Calculated properties

Within r²SCAN, NdAg3As [P4/nmm, tetragonal] (remark: 4f moments left out) is found to have a net magnetization of 0.00 Bohr magnetons per atom. TeSe$_2$O$_6$ [P2$_1$, monoclinic] was studied in r²SCAN+rVV10, where its computed electronic band gap equals 3.73 eV.